Calculated properties

At the B3LYP-D4/C-PCM with no outer waters level, aqueous-phase [Hf(C₆H₄NO₂)(OH)₃(H₂O)₂] (capped octahedral, singlet, ligand bound by 1 carboxyl O and 1 ring N; ligand, in any protonation state: picolinate) shows a distance from the most positive H to its bonded O atom of 0.971 Å, a ZPE correction of 472.3 kJ mol⁻¹ and a coordination number of Hf of 7.